Compound  Symmetry  Method  Volume per atom [Å³ per atom]
ordered PtGe₀.₂₅Si₀.₇₅  P2₁/m  TPSS  15